{"formula": "amorphous In2O3 (a-In2O3)", "case": "metal with a share of the trapped electrons at interstitial H (charge -1; with two electrons trapped on metals)", "xc": "LAK ΔSCF on r2SCAN geometries", "remark": "not checked against measurements; a learned potential made the glass; most sites may ionize in a larger cell; some sites aren't minima in HSE06; most sites include a lasting rearrangement of the glass; most sites are probably less stable than at charge +1", "scatter (1σ) of the core-level In 3d binding-energy shift (over 63 sites where that is In) [eV]": 0.23}
{"formula": "amorphous In-Zn-O with In:Zn = 1:1", "case": "nearest metal to an H on metal at interstitial H (charge -1)", "xc": "LAK ΔSCF on r2SCAN geometries", "remark": "not checked against measurements; a learned potential made the glass; some sites aren't minima in HSE06; some sites include a lasting rearrangement of the glass; most sites probably have a lower form", "scatter (1σ) of the core-level In 3d binding-energy shift (over 11 sites where that is In) [eV]": 0.28}